{"formula": "orthorhombic Al2BeSe4", "sg": "Pmn21", "xc": "r²SCAN+rVV10", "mass per unit volume [g cm⁻³]": 4.02, "energy relative to competing phases [meV/atom]": 5, "cohesive energy per atom [eV per atom]": 4.15}